Computed values

Calculations on C trapped at a vacancy of B in ZrB2 (P6/mmm) with RPBE on rescaled r2SCAN geometries (remark: not checked against measurements) yield a log10 of the vacancies per host atom needed to trap half of the C (100 °C) of -77.8, a log10 of the vacancies per host atom needed to trap half of the C (400 °C) of -43.2 and a log10 of the vacancies per host atom needed to trap half of the C (800 °C) of -27.2.
Calculations on the bound C–vacancy pair, with the vacancy on the Si site, in pentatitanium trisilicide (P63/mcm) with PBEsol on rescaled r2SCAN geometries (remark: not checked against measurements) yield a log10 of the vacancies per host atom needed to trap half of the C (100 °C) of -4.4, a log10 of the vacancies per host atom needed to trap half of the C (400 °C) of -3.0 and a log10 of the vacancies per host atom needed to trap half of the C (800 °C) of -2.3.